Simulation summary

Formula; Symmetry; Case; lab value; Method; Remark; Result
pristine (0001) facet of β-phase Si₃N₄; -; "Al atom (in C4H10AlO; bonded to O and C, and to 3 N of the surface) of the adsorbed product of the step AlMe2(OiPr) → AlMe(OiPr)* + Me*, coverage 0.67 × 10¹⁴ cm⁻²"; -; r2SCAN on r2SCAN+rVV10 geometries; "the surface is metastable, as it has a lower form; the product may have lower forms"; "Bader charge of Al (ground state) 2.39 e; Bader charge of Al (with the core hole, counting its charge) 2.50 e; adsorbate's gain of Bader electrons with the core hole (which overstates the charge transfer) 0.50"
ferroelectric Pca2_1 Hf₀.₅Zr₀.₅O₂(001) film sandwiched between O-terminated RuO₂(100) electrodes under short-circuit conditions; -; 8 cation planes thick, ordered alloy, rutile RuO2 strained to fit the film, abrupt single-domain model, polarization counted from cubic fluorite, with 1/2 O added for each outermost cation at its top interface, polarized away from the top interface; -; RPBE on r2SCAN+rVV10 geometries; "not checked against measurements; the film became distorted at an interface; the reference film became distorted at an interface; includes any change in the interface's reconstruction"; energy change from the stoichiometric interface (relative to O2 at 0 K, uncorrected) 0.95 eV per O added
gaseous ethylenediamine; -; "N atom (bonded to 2 H and C; N-C 1.47 Å), isolated-molecule calculation"; -; CCSD(T) with a fixed core hole on r2SCAN+rVV10 geometries; -; core-level N 1s binding-energy shift (relative to N bonded to 3 H in gaseous NH3) -0.50 eV
cubic Y2O3; Ia-3; Bi on Y's site, charge -1, spin 1/2, on the Y site with 6 O at a mean 2.28 Å, about C3 symmetry, nucleus: Y with 6 O at 2.24 to 2.34 Å, 3.74 Å from the atom with the most spin, mean of 3 alike; -; PBEsol on HSE06 geometries; "this charge is never the stable one; the isotropic part lacks core polarization"; "isotropic ⁸⁹Y hyperfine coupling a -2.45 MHz; axial ⁸⁹Y hyperfine coupling b (A∥ = a + 2b) -0.71 MHz"
cobalt (202̄3) surface; P6₃/mmc; non-reconstructed, misoriented from (101̄1), terraces capped by a narrowly spaced plane pair, energetically preferred edge termination at the PBEsol level, its lowest-coordination site being Co with 7 nearest neighbors; Co (phase not stated): work function = 5 eV (clean surface in vacuum); r2SCAN+rVV10 on rescaled PBEsol geometries; not checked against measurements; work function 4.69 eV
hexagonal La2O3; P-3m1; Si on La's site next to Y on La's site, charge 0, spin 1/2, about Cs symmetry, nucleus: La with 7 O at 2.39 to 2.88 Å, 3.69 Å from the atom with the most spin, mean of 2 alike; -; DD-PBE0 on HSE06 geometries; "this charge is never the stable one; the isotropic part lacks core polarization"; "isotropic ¹³⁹La hyperfine coupling a 26.7 MHz; axial ¹³⁹La hyperfine coupling b (A∥ = a + 2b) 9.90 MHz"
one H substituting for O in amorphous In-Si-Zn oxide (In:Si:Zn = 3:1:2); -; per-site values, averaged; -; DD-PBE0; "a learned potential made the glass; not checked against measurements"; "reaction energy per H of filling the vacancy from H2 gas (negative if favourable) (charge 0 when empty and +1 when filled, Fermi level at the conduction band minimum) 0.16 eV; reaction energy per H of filling the vacancy from H2 gas (negative if favourable) (charge +2 when empty and +1 when filled, Fermi level at the conduction band minimum) -0.96 eV"
gas-phase formation of WH(O)Cl₃ and GeH₃Cl from WOCl₄ and GeH₄ via ligand exchange; -; -; -; PW6B95-D3(BJ)//ωB97X-D3(BJ); not checked against measurements; reaction enthalpy at 298 K 13.7 kJ/mol
amorphous indium gallium zinc oxide with an atomic ratio of In:Ga:Zn = 1:4:1; -; "O atom (bonded to 1 In and 3 Ga; 3.33 Å from the defect) at interstitial H (charge +1; as a hydroxyl; nearest metals Zn at 2.4 Å, Ga at 2.6 Å, In at 2.7 Å, Ga at 2.9 Å and Ga at 3.3 Å)"; -; r2SCAN; "such values missed their lab check; a learned potential made the glass"; "quadrupole coupling C_Q of ¹⁷O -1.91 MHz; field-gradient asymmetry η 0.79"
cubic strontium titanate; Pm3̄m; lead-for-titanium substitution, chemical potentials referenced to the elemental phases; -; HSE06; "a hybrid suits this metal reservoir poorly; not checked against measurements"; "formation energy with Fermi level in mid gap 8.61 eV; most stable charge with Fermi level in mid gap 0.00 e; formation energy with Fermi level at valence band top (charge 0) 8.61 eV; formation energy with Fermi level at valence band top (charge -2) 14.69 eV"
AlH(CH3) adsorbed on Al-terminated Al3Ti(110) precovered with 15.0 F per nm²; -; 1.4 nm² cell; -; rev-vdW-DF2; "the surface itself rearranges; the layer has a lower arrangement that the search missed; may include a further rebuilding of the surface"; "net Bader charge on the adsorbate 0.93 e; work function change on adsorption -0.06 eV; highest harmonic wavenumber of the adsorbate 3006 cm-1"
erbium-doped HfO₂ in the polar Pca2_1 phase, Er on 6.25% of cation sites with compensating V_O on 1.56% of O sites; -; (001) thin film, in-plane biaxial strain 0%, one Hf₃₀Er₂O₆₃ quasirandom supercell, homogeneous ferroelectric switching along the polar/spacer layer-exchange path; -; r2SCAN+rVV10; "this method missed its lab check; real films switch at far lower fields"; "intrinsic coercive field from the path's steepest slope (forward) 14.5 MV/cm; intrinsic coercive field from the path's steepest slope (backward) 10.9 MV/cm"
the gas-phase protolysis Rh(OH)2F4 + H2O → Rh(OH)3F3 + HF; -; -; -; ωB97M-V//ωB97X-D3(BJ); this method missed its lab check on transition metals' reaction enthalpies; "reaction enthalpy at 298 K -15.0 kJ/mol; Gibbs energy of reaction at 100 °C and 1 bar -10.4 kJ/mol; Gibbs energy of reaction at 200 °C and 1 bar -9.2 kJ/mol; Gibbs energy of reaction at 300 °C and 1 bar -8.1 kJ/mol; Gibbs energy of reaction at 400 °C and 1 bar -7.0 kJ/mol"
amorphous ZrO₂ film on amorphous Al₂O₃; -; "O vacancy (charge 0; 5.6 Å into the amorphous ZrO2 from the interface; nearest its centre are Zr at 2.3 Å, O at 2.3 Å and Zr at 2.3 Å) in a stack"; -; PBEsol on HSE06 geometries; "atoms' shifts narrowly missed their lab check; one small model of the interface"; "initial-state Zr 3d binding-energy shift caused by the defect (one atom 2.3 Å from the defect's centre, the lower in value of 2 sorts there) -0.36 eV; initial-state Zr 3d binding-energy shift caused by the defect (one atom 2.3 Å from the defect's centre, the higher in value of 2 sorts there) -0.18 eV; initial-state O 1s binding-energy shift caused by the defect (one atom 2.3 Å from the defect's centre) 0.21 eV; initial-state Zr 3d binding-energy shift caused by the defect (one atom 2.6 Å from the defect's centre) -0.14 eV; initial-state O 1s binding-energy shift caused by the defect (one atom 2.7 Å from the defect's centre) 0.19 eV; initial-state O 1s binding-energy shift caused by the defect (one atom 2.8 Å from the defect's centre) 0.05 eV"
SiHCl₃(ads) → SiCl₃(ads) + H(ads) over Cl-precovered (7.2 per nm²) Ru/Si-terminated RuSi(110) of the CsCl type; -; cell cross-section 0.97 nm^2; -; harmonic transition-state theory on RPBE//rev-vdW-DF2; "the layer rearranges into a higher form than its reference, and a lower one may exist; a lower path may have been missed; DFT didn't follow the whole path; may be too fast, as any rise to the separated fragments isn't counted"; log10 of the reaction probability per collision from the gas (300 °C, if the layer doesn't block it) -25.0
ordered Mg₀.₂₅Zn₀.₇₅Se; P4̄3m; interstitial nickel atom, atomically ordered alloy; -; r2SCAN; -; "Bader charge of the Ni atom (defect charge +2) 0.63 e; Bader charge of the Ni atom (defect charge +1) 0.35 e; Bader charge of the Ni atom (defect charge 0) 0.05 e"
m-zirconia; -; complex formed by a tantalum-for-zirconium substitution and a strontium-for-zirconium substitution, charge 0, spin 1/2, about C1 symmetry, nucleus: Zr with 7 O at 2.04 to 2.24 Å, 3.13 Å from the atom with the most spin; -; r2SCAN on HSE06 geometries; "this charge is never the stable one; the isotropic part is numerically unsure by about 3 MHz; the isotropic part lacks core polarization; in a test radical the isotropic part was over 25% off the all-electron value"; isotropic ⁹¹Zr hyperfine coupling a 4.41 MHz
zirconium disilicide; Cmcm; Ta solute, element-rich limits at μ_i = μ_i(pure element) or where a vacancy formation energy reaches zero, other compounds neglected; -; RPBE on r2SCAN geometries; the same calculation in r2SCAN missed its lab check; "equilibrium activation energy of diffusion by Zr vacancies, from its most stable site (Zr-rich) 8.03 eV; equilibrium activation energy of diffusion by Zr vacancies, from its most stable site (Si-rich) 6.11 eV"
bulk diffusion of F in Rh; -; -; -; RPBE; the same calculation in r2SCAN missed its lab check; "migration barrier of the pair of substitutional F and a vacancy on Rh sites 1.81 eV; migration barrier of the interstitial F 0.80 eV"
gaseous AsMe2; -; name: dimethylarsenic; -; binary-encounter-Bethe (BEB) theory on G0W0 levels//ωB97X-D3(BJ); not checked against measurements; "total electron-impact ionization cross section at 10 eV 0.364 Å²; total electron-impact ionization cross section at 12 eV 1.09 Å²; total electron-impact ionization cross section at 15 eV 2.37 Å²; total electron-impact ionization cross section at 20 eV 4.99 Å²; total electron-impact ionization cross section at 30 eV 8.42 Å²; total electron-impact ionization cross section at 50 eV 10.7 Å²"
the reaction Ir(CH2CHCH2)(CO)3* → Ir(CH2CCH2)(CO)3* + H* on Ir(111) precovered with 3.1 CH2CHCH2 per nm²; -; 1.61 nm² cell; -; harmonic transition-state theory on r2SCAN+rVV10//rev-vdW-DF2; "the same calculation in rev-vdW-DF2 missed its lab check on clean surfaces' barriers; the barrier may be far too high, as the path may not begin at the reactant's lowest pose; may be too fast, as any rise to the separated fragments isn't counted"; log10 of the reaction probability per collision from the gas (300 °C, if the layer doesn't block it) 0.0
amorphous In-Ga-Zn oxide (In:Ga:Zn = 1:3:2); -; "O atom (bonded to 1 Ga and 3 Zn; 2.56 Å from the defect) at interstitial H (charge -1; as a hydroxyl; nearest metals Zn at 2.4 Å, Zn at 2.4 Å, Zn at 2.4 Å, Ga at 2.6 Å and In at 2.7 Å)"; -; HSE06 on r2SCAN geometries; "such values missed their lab check; a learned potential made the glass; metals trap two of the electrons, and in HSE06 such forms are almost never as stable as charge +1; includes a lasting rearrangement of the glass"; quadrupole coupling C_Q of ¹⁷O -3.43 MHz
4H-SiC(0001) with one OH on every top-layer Si atom; -; ordered monolayer of the aminosilane C15H35NOSi (O-H* + R-SiMe2(NMe2) → O-SiMe2R* + HNMe2, R = 11-hydroxyundecyl); -; BEEF-vdW on rev-vdW-DF2 geometries; "not checked against measurements; on the hexagonally stacked one of this polytype's two terraces; a small difference, which magnifies errors"; reaction energy per added molecule (on going from 2.44 to 3.05 per nm², negative if favourable) -1.1 eV
reaction Al(CH3)2Cl* → Al(CH3)2* + Cl* on Al-terminated θ-CuAl2(001) precovered with 2.2 Me-amd per nm²; -; 1.83 nm² cell, Me-amd: N,N'-dimethylacetamidinate; -; RPBE//rev-vdW-DF2; "the layer has a lower arrangement that the search missed; counts from the reactant's rearranged layer; the top may be too high, as its layer is in a higher form than the reactant's"; energy of the transition state relative to the gas-phase reactant 0.48 eV